Crystal  Space group  Method  Remark  Energy of mixing from BaTeSe2 and BaTeS2 in the P4mm structure [meV/atom]
orthorhombic BaTeSeS  Pmm2  TPSS  doubtful: it includes the strain energy of another functional's geometry  13.35